Simulation summary

[rev-vdW-DF2] ordered In₀.₅Ga₀.₅As [P3m1], Ge dopant on a Ga site, -1.5% (0001) epitaxial strain, dopant fraction 1/9 (remark: doubtful: it includes the strain energy of another functional's geometry): substitution energy = 1.04 eV